Simulation summary

hexagonal lanthanum sesquioxide, Si incorporated on the La sublattice, charge 0, spin 1/2, about Cs symmetry, nucleus: La with 7 O at 2.35 to 2.76 Å, 4.06 Å from the atom with the most spin, mean of 2 alike; HSE06 (remark: hardly checked against measurements for such a metal; this charge is never the stable one; probably depends on the cell's size; the orbital term is left out, and may be large; the isotropic part lacks core polarization); lanthanum-139 principal hyperfine constant closest to zero 12.4 MHz; middle eigenvalue of the ¹³⁹La hyperfine interaction tensor (ordered by absolute value) 12.9 MHz; largest-magnitude principal value of the ¹³⁹La hyperfine tensor 13.3 MHz